Computed values

[RPBE] cubic GaAs (gallium arsenide) [F-43m, #216], in shear on (110) along [1-10], other stresses relaxed: shear stress based on instantaneous area at a shear strain γ of 42% = 5.94 GPa, shear stress based on instantaneous area at a shear strain γ of 45.5% = 5.74 GPa
[PBEsol on HSE06 geometries] HfO2 on the Ga-terminated GaAs(001) surface, model's only Hf atom bonded to seven O and one H in the amorphous HfO2 in a stack (remark: atoms' shifts narrowly missed their lab check; one small model of the interface; the frozen core made Hf's shifts 21% too large in test molecules): initial-state XPS shift of the Hf 4f line relative to its mean position within the amorphous HfO2 = 0.05 eV
[HSE06] La-substituted m-phase ZrO2 (P21/c) with a La cation fraction of 12.5% and a compensating O-vacancy fraction of 3.12%, stress-free, one quasi-random Zr28La4O62 cell (remark: not checked against measurements): computed energy gap (counting any defect levels) = 5.19 eV
[HSE06 on r2SCAN+rVV10 geometries] polar o-ZrO2 with 3.12% of the cations replaced by Sr and 1.56% of the O sites left vacant as compensation, clamped to the polar phase's (001) plane at -1% biaxial strain, in its own lowest orientation, one quasi-random Zr31SrO63 cell (remark: not checked against measurements): total energy difference with respect to the Pca2_1 ferroelectric film = 0.0 meV per formula unit